## InGaN2 (space group R-3m)
r2SCAN results
formation energy: 0.01 eV per atom

## AuGeY (space group P6₃mc)
PBEsol results
formation energy: -0.92 eV per atom

## thortveitite-type zinc pyrovanadate
PBE results
remark: doubtful: it relaxed to a cell whose proportions differ from the given one's by over 8%
formation energy: -1.97 eV per atom

## Al₂As₃Ga₂P (space group Pm)
PBEsol results
formation energy: -0.39 eV per atom